DFT results

crystal, system, functional, mean bond length around O [Å]
undoped tetragonal ZrO₂ (P42/nmc) with charge-uncompensated vacancies on 1.56% of O sites, "Zr₃₂O₆₃ cell, energetically most favorable orientation of this phase when held to the polar phase's (111) plane at -2% equibiaxial strain", r2SCAN+rVV10, 2.146